Calculated properties

When AlAs2B [#115] (+1% uniaxial strain along [100]) is calculated with PBEsol on HSE06 bands with spin–orbit coupling, the average electron mobility perpendicular to the stress at 300 K is 143.6 cm²/(V s).